Simulation summary

When the reaction O-H* + Ni(dmamp)2 → O-Ni(dmamp)* + Hdmamp (first ligand exchange; dmamp = 1-dimethylamino-2-methyl-2-propoxo) on OH-terminated α-cristobalite SiO2(101), 4.9 single SiOH/nm² (1.63 nm² cell) is calculated with r2SCAN+rVV10, the interatomic distance of the newly created Ni-O bond in the reaction product is 1.85 angstrom.